Simulation summary

| Crystal | Case | Theory | Remark | Result |
|---|---|---|---|---|
| Si(100)-(2×1), with one OH and one H on each dimer, and every OH on the same side of the row | etch step (*Si)2(*SiH)Si(OH) + HBr(g) → (*Si)2SiBr(OH) + *SiH2 (HBr breaking the Si-Si dimer bond), 1.18 nm² cell | r2SCAN+rVV10 | a proton is already shared or passed in the adsorbed state; the surface is metastable, as it has a lower form | zero-point energy contribution to the adsorption energy prior to reaction 0.05 eV |
| β-Si3N4(0001) with 6.0 NH2 and 6.0 NH per nm² | reaction N-SiHCl2* + N → N-SiCl2* + NH (hydrogen abstraction by a radical; following N-H* + SiHCl3 → N-SiHCl2* + HCl; the grafted Si is bonded to one NH of the surface), 1.50 nm² cell | r2SCAN+rVV10 | no other adsorption site was searched | zero-point vibrational energy (ZPVE) correction to the adsorption energy prior to reaction 0.01 eV |
| bare MgO(100) surface | reaction NH3 → NH2* + H* (dissociative adsorption), periodic surface cell, 1.41 nm² | r2SCAN+rVV10 | - | ZPE contribution to the adsorption energy of the precursor state before reaction 0.08 eV |
| clean Cu(100) | reaction AlMe3 → AlMe2* + Me* (dissociative adsorption), periodic surface cell, 1.01 nm² | r2SCAN+rVV10 | - | ZPE contribution to the adsorption energy of the precursor state before reaction 0.01 eV; ZPE(product) − ZPE(separated reactants) -0.01 eV |